With ωB97M-V/C-PCM//B3LYP-D4, we obtain for OH⁻-induced Ge–Ge cleavage of Ge(GeH3)(OH)2-GeH3 in water (cluster model for Ge) (1 M etchant, 4 more waters treated explicitly, associative channel) (remark: this method missed its lab check; ωB97M-V's barriers for Ge and SiGe are far above those from measured etch rates) a Gibbs free energy barrier at 25 °C (largest rise from the reactants or any preceding minimum) of 54.5 kJ/mol and a log10(k_Eyring/s⁻¹) per bond at 25 °C with 1 mol/L etchant of 3.2.
With rev-vdW-DF2, we obtain for the reaction MoH2* → MoH* + H* on Mo/Si-terminated tetragonal MoSi2(110) (remark: this method missed its lab check) an activation barrier relative to the adsorbed reactant of 0.97 eV.
Calculations on a zirconium substitutional on gallium adjacent to interstitial oxygen in monoclinic gallium oxide (charge 0, spin 1/2, on the Ga site with 6 O at a mean 2.00 Å, about C1 symmetry, nucleus: Zr with 7 O at 2.05 to 2.24 Å, part of the defect, 2.08 Å from the atom with the most spin) with r2SCAN on HSE06 geometries (remark: this charge is never the stable one) yield a ⁹¹Zr quadrupole coupling constant C_Q of -32.9 MHz and an integrated spin magnetization in the atom's Voronoi volume of -0.013 electrons.
Calculations on a freestanding 0.21-nm-thick (110)-oriented thin film of OsAl in Pm-3m (1 monolayer, 300 K, transport along [1-10]) with PBEsol on rescaled r2SCAN geometries (remark: not checked against measurements; the relaxation wasn't fully converged) yield a ballistic conductance divided by width (G_b/W) of 5.08 G₀/nm, a ballistic conductance normalised to cross-sectional area of 1.86 ×10¹⁵ S/m², an area-normalized ballistic conductance relative to bulk of 1.36, a conductivity ratio σ/σ_bulk assuming equal, constant relaxation times of 1.49 and a majority-spin fraction of the ballistic conductance of 41 %.
Calculations on gaseous SnMe3(dmae) (name: (2-dimethylaminoethoxo)trimethyltin) with binary-encounter-Bethe (BEB) theory on G0W0 levels//ωB97X-D3(BJ) (remark: not checked against measurements) yield an electron-impact total ionization cross section (TICS) at 10 eV of 0.274 Å², an electron-impact total ionization cross section (TICS) at 12 eV of 1.44 Å², an electron-impact total ionization cross section (TICS) at 15 eV of 4.29 Å², an electron-impact total ionization cross section (TICS) at 20 eV of 11.1 Å², an electron-impact total ionization cross section (TICS) at 30 eV of 20.8 Å² and an electron-impact total ionization cross section (TICS) at 50 eV of 28.5 Å².
With harmonic transition-state theory on rev-vdW-DF2, we obtain for the reaction CC(O)CHC(C)O* → CCCHC(C)O* + O* on Al/Cu-terminated η2-CuAl(001) (axes b < c < a) (remark: this method missed its lab check on barriers; the surface itself rearranges) a log10(k_1/s⁻¹), forward step, T = 200 °C of 3.5, a log10(k_1/s⁻¹), forward step, T = 300 °C of 5.2, a log10(k_1/s⁻¹), forward step, T = 400 °C of 6.5 and a log10 of the backward rate constant in site⁻¹ s⁻¹ at 300 °C and unit coverages of -3.5.
With ωB97M-V/SMD//B3LYP-D4, we obtain for the aqueous-phase attack of the OH⁻ ion that cleaves the Si–N bond of Si(NH2)3-NH2 (a cluster representing silicon nitride) (1 M etchant, 2 more waters treated explicitly, associative channel) (remark: this method missed its lab check) an electronic energy of the entrance-channel complex relative to the separated-reactant asymptote of -33.0 kJ/mol, an electronic energy of the first saddle point (Si–O bond making with H transfer) relative to the separated-reactant asymptote of 8.7 kJ/mol, an electronic energy of INT1 (adduct) relative to the isolated reactants of -31.7 kJ/mol, an electronic energy ΔE of the second TS (transfer of H) measured from the separated reactants of -24.7 kJ/mol, an electronic energy of the second intermediate (adduct) relative to the isolated reactants of -47.0 kJ/mol and an E_elec(TS3, Si–N cleavage) − ΣE_elec(isolated reactants) of -29.1 kJ/mol.
With RPBE//r2SCAN+rVV10, we obtain for the reaction TiCl4 → TiCl3* + Cl* (dissociative adsorption) on bare a-InGaZnO4 (lateral cell size 1.16 nm²) (remark: r2SCAN+rVV10 missed its lab check on barriers; a lower path may exist; one patch of a glass that a learned potential made) a transition-state energy above the adsorbed reactants of 0.22 eV, a saddle-point energy relative to the reactant asymptote of -0.75 eV and an E_a (reverse) of 0.21 eV.